Computed values

According to r2SCAN, Y2CuGa3 [Pmm2] has a bulk modulus of 83 GPa.
At the r2SCAN level, Mg2 Zn1 Zr2 [I4/mmm, tetragonal] shows a bulk modulus of 66 GPa.
At the r2SCAN level, Fe1 Mn4 Nb5 [P4/mmm, tetragonal] shows a bulk modulus of 219 GPa.
At the r2SCAN+rVV10 level, C$_{10}$H$_2$N$_4$O$_8$Pb$_3$ [C2/c, monoclinic] shows a bulk modulus of 24 GPa.
At the r2SCAN level, Ag3 Au4 Pt2 [C2/m, monoclinic] shows a bulk modulus of 155 GPa.
At the r2SCAN level, As2 Ir1 Rh1 Zr2 [Pm, monoclinic] shows a bulk modulus of 164 GPa.
At the r2SCAN level, In8 Pt1 Sc2 [P4/mmm, tetragonal] shows a bulk modulus of 73 GPa.
According to r2SCAN, Hf1 P2 Sb2 Zr3 [P3m1, trigonal] has a bulk modulus of 122 GPa.
At the r2SCAN level, Sr2La3Si7 [P-62m] shows a bulk modulus of 64 GPa.
At the r2SCAN level, Ag1 Au4 Ge3 Sr2 [P$\bar{4}$m2, tetragonal] shows a bulk modulus of 80 GPa.
According to r2SCAN, Cr2 Ga1 S8 Ti2 [Imm2, orthorhombic] has a bulk modulus of 70 GPa.
According to r2SCAN, Ge1 La1 [Cmcm, orthorhombic] has a bulk modulus of 67 GPa.